{"compound": "body-centered cubic Mo", "system": "(110)-oriented surface, film 4.5 angstroms in thickness", "method": "DFT (PBE)", "average nearest-neighbour interatomic distance [angstrom]": 2.559, "height difference between the highest and lowest nuclei in the film [angstrom]": 2.012, "minimum distance between any two atoms [angstrom]": 2.559}
{"compound": "ZrTaNb2N4", "space_group": "P3m1", "system": "(11-20) surface, 4.5 Å film", "method": "r2SCAN+D3(BJ)-ATM", "remark": "doubtful: it includes the strain energy of another functional's geometry", "surface energy [J m-2]": 2.90}
{"compound": "PdNiGeSi", "space_group": "Pmc21", "system": "(010) surface, 18.2 Å film", "method": "DFT (PBE)", "vacuum work function [eV]": 4.29}
{"compound": "SnIn", "space_group": "C2/m", "system": "(010) surface, 8.4 Å film", "method": "DFT (r2SCAN)", "density of states N(E) averaged over approximately E_F ± 0.2 eV [states/eV per atom]": 0.517}
{"compound": "Zn4SSeTe2", "space_group": "Cm", "system": "(010) surface, 6.3 Å film", "method": "DFT (PBE)", "average nearest-neighbour interatomic distance [angstrom]": 2.428, "height difference between the highest and lowest nuclei in the film [angstrom]": 4.708, "minimum distance between any two atoms [angstrom]": 2.286}
{"compound": "rhombohedral BiSbSe2Te", "space_group": "R3m", "system": "two-dimensional (2D) nanosheet, layer count 1", "method": "PBE+D3(BJ)", "energy of cleavage [J m-2]": 0.45}
{"compound": "monoclinic BiS3Sb", "space_group": "C2", "method": "DFT (PBEsol)", "cell length a [angstrom]": 9.876, "b [angstrom]": 7.457, "c [angstrom]": 6.900}
{"compound": "cubic FePbRu2", "space_group": "Fm-3m", "method": "PET-OMat-S (machine-learned potential)", "volume [A^3/atom]": 15.9}
{"compound": "trigonal ordered Mg0.5Cd0.5Te", "space_group": "P3m1", "system": "neutral vacant magnesium site (Va_Mg), vs. pure elements, 36 atoms/cell", "method": "DFT (PBE)", "remark": "doubtful: it includes the strain energy of another functional's geometry", "formation energy E_f [eV]": 3.53}
{"compound": "CuO", "space_group": "P42/mmc", "method": "DFT (PBE)", "cell length a [angstrom]": 2.952, "c [angstrom]": 5.161, "ρ_calc [g/cm3]": 5.873, "average nearest-neighbour interatomic distance [angstrom]": 1.960, "minimum distance between any two atoms [angstrom]": 1.960, "measured": "CuO (monoclinic, C2/c): density = 6.4 g/cm³ (298 K)"}
{"compound": "tetragonal ordered AlAs0.5P0.5", "space_group": "P-4m2", "system": "gallium substitutional on aluminum (Ga_Al), on 1 of 16 sublattice sites", "method": "MACE-MPA-0 (machine-learned potential)", "substitution energy [eV]": 0.35}
{"compound": "rhombohedral ordered Mg0.5Zn0.5Si0.5Ge0.5O3", "space_group": "R3", "system": "neutral vacant germanium site (Va_Ge), vs. pure elements, 40 atoms/cell", "method": "DFT (r2SCAN)", "remark": "doubtful: it includes the strain energy of another functional's geometry", "formation energy E_f [eV]": 10.25}